With DFT-PBEsol, we obtain for the (110) surface of Ca2MgPAs (Cmc21, no. 36) (12.2-Å-thick slab) an electron affinity (EA) of 2.27 eV.
With DFT (r2SCAN), we obtain for the (110) surface of MnO2 (I4/m, no. 87) (6.9-Å-thick slab) (remark: not the ground state) an electron affinity (EA) of 7.07 eV. Experimentally, MnO2 (β, P42/mnm) has an electron affinity of 5.29 eV (pyrolytic, n-type, high vacuum after heat treatment).
With HISS, we obtain for the (100) surface of Cs2YbCl4 (I4/mmm, no. 139) (5.3-Å-thick slab) an electron affinity (EA) of 1.07 eV.
With hybrid DFT (HSE06), we obtain for the (110) surface of Mg3BN3 (P4/mmm, no. 123) (6.5-Å-thick slab) an electron affinity (EA) of 2.78 eV.